Relaxed structures from a DFT study of Co on C's site at the Lomer edge dislocation in C (Fd-3m)

They can include metastable forms and reference structures, such as a clean host or a free molecule. Learned potentials proposed many of the starting structures, and made any amorphous part.

The defect in the dipole's cell (C559Co, charge -1), relaxed in r2SCAN:
560
Lattice="12.608 -12.6352 -1.2587 12.6073 12.6352 1.2585 0 0 10.0687" pbc="T T T"
C 12.607 -11.272 -0.001
C 13.98 -10.38 -0.001
C 11.471 -10.335 -0.001
C 12.907 -7.668 0
C 15.445 -7.688 -0.001
C 7.954 -7.594 -0.001
C 10.431 -7.639 0
C 9.214 -6.757 -0.001
C 11.682 -6.761 0
C 14.188 -6.772 -0.001
C 16.752 -6.782 -0.001
C 5.481 -4.232 0
C 7.963 -4.232 0
C 10.399 -4.132 0
C 12.866 -4.071 0
C 15.412 -4.034 0
C 18.017 -3.971 -0.001
C 20.641 -3.971 -0.001
C 6.722 -3.433 -0.001
C 4.309 -3.304 -0.001
C 9.134 -3.304 0
C 11.558 -3.19 -0.001
C 14.064 -3.149 0
C 16.649 -3.089 0
C 22.01 -3.089 0
C 19.329 -2.998 -0.001
C 5.922 -0.847 -0.001
C 7.522 -0.847 -0.001
C 0.979 -0.472 -0.001
C 3.493 -0.545 0
C 9.951 -0.545 -0.001
C 12.465 -0.472 -0.001
C 15.001 -0.424 -0.001
C 23.658 -0.424 -0.001
C 17.612 -0.312 -0.011
C 21.047 -0.312 -0.011
C 12.464 -12.16 1.258
C 14.065 -9.485 1.258
C 11.56 -9.443 1.26
C 12.866 -8.564 1.259
C 15.412 -8.601 1.258
C 10.398 -8.505 1.263
C 6.722 -5.902 1.26
C 9.221 -5.897 1.259
C 11.685 -5.877 1.258
C 14.19 -5.863 1.258
C 16.753 -5.853 1.258
C 19.329 -5.848 1.258
C 5.469 -5.068 1.258
C 7.975 -5.068 1.258
C 10.434 -5.004 1.256
C 12.907 -4.968 1.258
C 15.445 -4.947 1.258
C 18.034 -4.905 1.258
C 6.722 -2.623 1.258
C 4.375 -2.437 1.258
C 9.068 -2.437 1.258
C 11.469 -2.297 1.258
C 13.981 -2.253 1.258
C 16.586 -2.182 1.258
C 22.073 -2.182 1.258
C 19.329 -2.071 1.258
C 5.636 -1.674 1.258
C 7.808 -1.674 1.258
C 3.313 -1.433 1.258
C 10.131 -1.433 1.258
C 12.606 -1.359 1.258
C 15.142 -1.308 1.258
C 23.517 -1.308 1.258
C 17.779 -1.184 1.258
C 20.88 -1.184 1.258
C 5.166 1.19 1.258
C 8.277 1.19 1.258
C 2.532 1.311 1.258
C 10.911 1.311 1.258
C 13.445 1.363 1.258
C 15.918 1.438 1.258
C 22.741 1.439 1.258
C 18.23 1.635 1.258
C 20.43 1.635 1.258
C 6.721 2.075 1.258
C 3.975 2.185 1.258
C 9.468 2.185 1.258
C 12.071 2.255 1.258
C 14.581 2.3 1.258
C 16.994 2.434 1.258
C 21.665 2.434 1.258
Co 19.329 2.953 1.258
C 5.427 4.905 1.258
C 8.016 4.905 1.258
C 10.606 4.947 1.258
C 13.145 4.967 1.258
C 15.62 4.996 1.258
C 18.097 5.041 1.258
C 6.721 5.847 1.258
C 9.299 5.853 1.258
C 11.863 5.863 1.258
C 14.369 5.874 1.258
C 16.837 5.878 1.258
C 19.329 5.89 1.258
C 15.652 8.503 1.258
C 10.639 8.602 1.258
C 13.185 8.565 1.258
C 14.492 9.445 1.258
C 11.987 9.487 1.258
C 12.605 -11.274 2.517
C 13.979 -10.38 2.517
C 11.468 -10.336 2.518
C 12.909 -7.666 2.517
C 15.446 -7.688 2.516
C 10.438 -7.629 2.521
C 7.995 -7.541 2.543
C 11.688 -6.758 2.518
C 14.19 -6.771 2.517
C 16.753 -6.782 2.516
C 6.722 -6.723 2.528
C 9.233 -6.725 2.532
C 5.48 -4.229 2.516
C 7.964 -4.229 2.516
C 10.4 -4.13 2.516
C 12.867 -4.07 2.516
C 15.413 -4.033 2.516
C 18.018 -3.971 2.516
C 20.641 -3.971 2.516
C 6.722 -3.431 2.516
C 4.309 -3.302 2.516
C 9.135 -3.302 2.516
C 11.559 -3.189 2.515
C 14.064 -3.148 2.516
C 16.649 -3.089 2.516
C 22.01 -3.089 2.516
C 19.329 -2.998 2.517
C 5.922 -0.846 2.516
C 7.522 -0.846 2.516
C 0.978 -0.472 2.516
C 3.493 -0.545 2.516
C 9.951 -0.545 2.516
C 12.465 -0.472 2.516
C 15.001 -0.424 2.517
C 23.658 -0.423 2.517
C 17.612 -0.312 2.526
C 21.046 -0.312 2.526
C 4.998 0.313 2.516
C 8.445 0.313 2.516
C 2.391 0.427 2.516
C 11.052 0.427 2.516
C 13.587 0.475 2.516
C 16.103 0.548 2.518
C 22.556 0.548 2.518
C 18.537 0.852 2.523
C 20.123 0.853 2.523
C 6.722 2.999 2.517
C 4.041 3.09 2.517
C 9.402 3.09 2.517
C 11.987 3.15 2.517
C 14.492 3.192 2.518
C 16.918 3.301 2.53
C 21.741 3.301 2.53
C 5.409 3.972 2.517
C 8.034 3.971 2.517
C 10.639 4.034 2.517
C 13.185 4.071 2.517
C 15.653 4.13 2.522
C 16.83 6.738 2.517
C 9.298 6.782 2.517
C 11.861 6.772 2.516
C 14.366 6.759 2.516
C 15.617 7.631 2.515
C 8.016 7.73 2.517
C 10.606 7.689 2.517
C 13.144 7.667 2.516
C 14.582 10.338 2.516
C 12.07 10.382 2.516
C 13.445 11.276 2.516
C 18.082 4.234 2.577
C 20.576 4.235 2.577
C 19.329 3.506 2.828
C 12.465 -12.161 3.775
C 14.065 -9.485 3.775
C 11.56 -9.443 3.776
C 12.867 -8.563 3.775
C 15.412 -8.601 3.775
C 10.401 -8.5 3.778
C 6.722 -5.888 3.78
C 9.232 -5.879 3.781
C 11.689 -5.872 3.776
C 14.191 -5.863 3.775
C 16.753 -5.853 3.775
C 19.329 -5.848 3.775
C 5.466 -5.058 3.778
C 7.978 -5.058 3.778
C 10.441 -4.993 3.778
C 12.91 -4.966 3.775
C 15.446 -4.947 3.775
C 18.034 -4.906 3.775
C 6.722 -2.621 3.774
C 4.375 -2.435 3.775
C 9.069 -2.435 3.774
C 11.469 -2.295 3.774
C 13.979 -2.254 3.775
C 16.582 -2.188 3.777
C 22.077 -2.188 3.777
C 19.33 -2.078 3.777
C 5.636 -1.672 3.775
C 7.808 -1.672 3.775
C 3.313 -1.432 3.775
C 10.131 -1.431 3.775
C 12.605 -1.359 3.774
C 15.139 -1.31 3.775
C 23.519 -1.31 3.775
C 17.771 -1.194 3.778
C 20.888 -1.194 3.778
C 5.166 1.19 3.775
C 8.277 1.19 3.775
C 2.532 1.311 3.775
C 10.912 1.311 3.775
C 13.447 1.361 3.776
C 15.922 1.433 3.778
C 22.737 1.433 3.778
C 18.246 1.67 3.796
C 20.413 1.671 3.796
C 6.721 2.075 3.775
C 3.975 2.185 3.775
C 9.469 2.185 3.775
C 12.072 2.255 3.775
C 14.583 2.299 3.776
C 16.985 2.434 3.784
C 21.674 2.435 3.784
C 5.427 4.905 3.775
C 8.016 4.905 3.775
C 10.605 4.947 3.775
C 13.142 4.969 3.776
C 15.613 5.006 3.779
C 18.057 5.095 3.802
C 6.721 5.847 3.775
C 9.298 5.853 3.775
C 11.861 5.864 3.775
C 14.363 5.878 3.776
C 16.818 5.91 3.79
C 15.651 8.505 3.774
C 10.638 8.602 3.775
C 13.184 8.565 3.774
C 14.492 9.446 3.774
C 11.986 9.487 3.775
C 19.329 2.622 3.894
C 12.606 -11.274 5.034
C 13.979 -10.38 5.034
C 11.469 -10.336 5.034
C 12.91 -7.666 5.034
C 15.446 -7.688 5.034
C 7.983 -7.556 5.034
C 10.439 -7.628 5.034
C 11.689 -6.756 5.034
C 14.19 -6.771 5.034
C 16.753 -6.782 5.034
C 6.722 -6.726 5.034
C 9.23 -6.73 5.034
C 5.479 -4.222 5.034
C 7.965 -4.222 5.034
C 10.404 -4.123 5.034
C 12.868 -4.069 5.034
C 15.412 -4.035 5.034
C 18.017 -3.974 5.034
C 20.642 -3.974 5.034
C 6.722 -3.427 5.034
C 4.307 -3.298 5.034
C 9.137 -3.298 5.034
C 11.561 -3.185 5.034
C 14.064 -3.149 5.034
C 16.647 -3.093 5.034
C 22.012 -3.093 5.034
C 19.329 -3.002 5.034
C 5.922 -0.846 5.034
C 7.522 -0.846 5.034
C 0.979 -0.473 5.034
C 3.493 -0.545 5.034
C 9.95 -0.545 5.034
C 12.464 -0.473 5.034
C 14.998 -0.427 5.034
C 23.661 -0.427 5.034
C 17.604 -0.321 5.038
C 21.055 -0.321 5.038
C 4.998 0.313 5.034
C 8.445 0.313 5.034
C 2.391 0.426 5.034
C 11.052 0.427 5.034
C 13.586 0.474 5.034
C 16.099 0.544 5.035
C 22.56 0.544 5.035
C 18.525 0.835 5.041
C 20.134 0.836 5.041
C 6.722 2.999 5.034
C 4.041 3.09 5.034
C 9.402 3.089 5.034
C 11.987 3.15 5.034
C 14.492 3.192 5.034
C 16.915 3.306 5.039
C 21.744 3.306 5.039
C 5.409 3.971 5.034
C 8.034 3.971 5.034
C 10.639 4.034 5.034
C 13.184 4.072 5.034
C 15.65 4.135 5.036
C 9.298 6.782 5.034
C 11.86 6.772 5.033
C 14.362 6.763 5.034
C 16.818 6.756 5.039
C 15.61 7.642 5.037
C 8.016 7.729 5.034
C 10.605 7.688 5.033
C 13.141 7.669 5.034
C 14.581 10.34 5.033
C 12.071 10.381 5.033
C 13.445 11.277 5.033
C 19.329 3.431 5.095
C 18.084 4.238 5.05
C 20.575 4.238 5.05
C 12.465 -12.161 6.292
C 14.065 -9.485 6.292
C 11.56 -9.443 6.292
C 12.867 -8.563 6.292
C 15.412 -8.601 6.292
C 10.401 -8.5 6.29
C 6.722 -5.888 6.288
C 9.232 -5.879 6.287
C 11.689 -5.872 6.292
C 14.191 -5.863 6.292
C 16.753 -5.854 6.292
C 19.329 -5.849 6.292
C 5.466 -5.058 6.29
C 7.978 -5.058 6.29
C 10.441 -4.993 6.289
C 12.909 -4.966 6.292
C 15.445 -4.948 6.292
C 18.034 -4.907 6.292
C 6.722 -2.621 6.293
C 4.375 -2.435 6.293
C 9.069 -2.435 6.293
C 11.469 -2.296 6.293
C 13.978 -2.255 6.293
C 16.58 -2.19 6.292
C 22.079 -2.19 6.292
C 19.33 -2.08 6.292
C 5.636 -1.672 6.293
C 7.808 -1.672 6.293
C 3.313 -1.432 6.293
C 10.131 -1.431 6.293
C 12.605 -1.359 6.293
C 15.138 -1.311 6.292
C 23.521 -1.311 6.292
C 17.769 -1.197 6.292
C 20.89 -1.197 6.292
C 5.166 1.19 6.293
C 8.277 1.19 6.293
C 2.532 1.311 6.293
C 10.911 1.31 6.293
C 13.446 1.361 6.292
C 15.92 1.432 6.292
C 22.739 1.432 6.292
C 18.243 1.668 6.292
C 20.416 1.668 6.292
C 6.721 2.075 6.293
C 3.975 2.185 6.293
C 9.468 2.185 6.293
C 12.072 2.255 6.292
C 14.582 2.299 6.292
C 16.982 2.436 6.292
C 21.677 2.436 6.292
C 19.329 2.623 6.292
C 5.427 4.905 6.292
C 8.016 4.905 6.292
C 10.605 4.947 6.292
C 13.142 4.969 6.292
C 15.613 5.007 6.292
C 18.068 5.079 6.292
C 6.721 5.847 6.292
C 9.298 5.853 6.292
C 11.861 5.864 6.292
C 14.362 5.879 6.292
C 16.821 5.905 6.292
C 15.647 8.512 6.292
C 10.639 8.6 6.292
C 13.183 8.566 6.292
C 11.986 9.486 6.292
C 14.49 9.45 6.292
C 11.468 -10.336 7.55
C 10.438 -7.629 7.547
C 7.995 -7.541 7.524
C 11.688 -6.758 7.55
C 6.722 -6.723 7.539
C 9.233 -6.725 7.536
C 17.604 -0.321 7.547
C 21.055 -0.321 7.547
C 16.099 0.544 7.55
C 22.56 0.544 7.55
C 18.525 0.835 7.544
C 20.134 0.836 7.544
C 16.915 3.306 7.546
C 21.744 3.306 7.546
C 19.329 3.431 7.49
C 15.65 4.135 7.549
C 18.084 4.238 7.534
C 20.575 4.238 7.534
C 16.818 6.756 7.545
C 15.61 7.642 7.548
C 12.605 -11.274 7.55
C 13.979 -10.38 7.551
C 12.909 -7.666 7.551
C 15.446 -7.688 7.551
C 14.19 -6.771 7.551
C 16.752 -6.783 7.551
C 5.48 -4.229 7.551
C 7.963 -4.229 7.551
C 10.4 -4.13 7.552
C 12.866 -4.071 7.552
C 15.411 -4.036 7.551
C 18.017 -3.974 7.551
C 20.642 -3.974 7.551
C 6.722 -3.431 7.552
C 4.309 -3.302 7.552
C 9.135 -3.302 7.552
C 11.559 -3.189 7.552
C 14.063 -3.149 7.551
C 16.647 -3.093 7.551
C 22.012 -3.093 7.551
C 19.329 -3.002 7.551
C 5.922 -0.846 7.552
C 7.522 -0.846 7.552
C 0.979 -0.472 7.551
C 3.493 -0.545 7.552
C 9.95 -0.545 7.551
C 12.464 -0.473 7.551
C 14.998 -0.427 7.55
C 23.661 -0.427 7.55
C 4.998 0.313 7.551
C 8.445 0.313 7.551
C 2.391 0.426 7.551
C 11.052 0.427 7.551
C 13.586 0.474 7.551
C 6.722 2.999 7.551
C 4.041 3.09 7.551
C 9.402 3.09 7.551
C 11.987 3.15 7.551
C 14.492 3.192 7.55
C 5.409 3.971 7.551
C 8.034 3.971 7.551
C 10.639 4.034 7.551
C 13.184 4.072 7.551
C 9.298 6.781 7.551
C 11.86 6.772 7.551
C 14.362 6.763 7.55
C 8.017 7.728 7.551
C 10.606 7.687 7.551
C 13.141 7.669 7.551
C 14.582 10.34 7.552
C 12.072 10.38 7.551
C 13.446 11.276 7.552
C 19.329 2.623 8.691
C 12.464 -12.16 8.809
C 14.065 -9.485 8.809
C 11.56 -9.443 8.808
C 12.866 -8.564 8.809
C 15.412 -8.601 8.809
C 10.398 -8.505 8.804
C 6.722 -5.902 8.807
C 9.221 -5.897 8.809
C 11.685 -5.877 8.81
C 14.189 -5.864 8.81
C 16.752 -5.854 8.81
C 19.329 -5.848 8.81
C 5.469 -5.068 8.81
C 7.975 -5.068 8.81
C 10.434 -5.004 8.812
C 12.907 -4.968 8.81
C 15.445 -4.947 8.81
C 18.034 -4.906 8.81
C 6.722 -2.623 8.81
C 4.375 -2.437 8.81
C 9.068 -2.437 8.81
C 11.469 -2.297 8.81
C 13.979 -2.254 8.81
C 16.582 -2.188 8.808
C 22.077 -2.188 8.808
C 19.329 -2.078 8.807
C 5.636 -1.674 8.81
C 7.808 -1.674 8.81
C 3.313 -1.433 8.81
C 10.13 -1.433 8.81
C 12.605 -1.36 8.81
C 15.139 -1.31 8.809
C 23.52 -1.31 8.809
C 17.771 -1.194 8.807
C 20.888 -1.194 8.807
C 5.166 1.19 8.81
C 8.277 1.19 8.81
C 2.532 1.311 8.81
C 10.912 1.311 8.81
C 13.447 1.362 8.809
C 15.922 1.433 8.806
C 22.737 1.433 8.806
C 18.246 1.671 8.788
C 20.413 1.671 8.788
C 6.721 2.075 8.81
C 3.975 2.185 8.81
C 9.469 2.185 8.81
C 12.072 2.255 8.81
C 14.583 2.299 8.808
C 16.985 2.434 8.801
C 21.674 2.435 8.801
C 5.427 4.905 8.81
C 8.016 4.905 8.81
C 10.605 4.947 8.81
C 13.142 4.969 8.809
C 15.613 5.006 8.805
C 18.057 5.095 8.783
C 6.721 5.847 8.81
C 9.299 5.853 8.81
C 11.861 5.864 8.81
C 14.363 5.877 8.808
C 16.818 5.911 8.794
C 15.651 8.505 8.811
C 10.64 8.599 8.81
C 13.185 8.565 8.81
C 14.492 9.446 8.811
C 11.987 9.486 8.81
C 19.329 3.506 9.757
C 18.082 4.234 10.007
C 20.576 4.235 10.007
C 4.999 0.313 10.068
C 8.445 0.313 10.068
C 2.391 0.426 10.068
C 11.052 0.427 10.068
C 13.587 0.475 10.068
C 16.103 0.548 10.066
C 22.556 0.548 10.066
C 18.537 0.852 10.061
C 20.123 0.853 10.061
C 6.722 2.999 10.068
C 4.041 3.09 10.068
C 9.402 3.09 10.068
C 11.987 3.15 10.068
C 14.492 3.192 10.067
C 16.918 3.301 10.055
C 21.741 3.301 10.054
C 5.409 3.971 10.068
C 8.034 3.971 10.068
C 10.639 4.034 10.068
C 13.185 4.071 10.068
C 15.653 4.13 10.063
C 16.83 6.738 10.067
C 9.299 6.782 10.068
C 11.862 6.771 10.069
C 14.366 6.758 10.069
C 15.617 7.631 10.07
C 8.017 7.729 10.068
C 10.606 7.688 10.069
C 13.144 7.667 10.069
C 14.582 10.338 10.069
C 12.072 10.381 10.068
C 13.446 11.276 10.069
